First-principles data

| formula | space group | functional | phonon-limited TCR at room temperature [% per K] |
|---|---|---|---|
| LaOs2Si2 | I4/mmm | DFT (PBEsol) | 0.37 |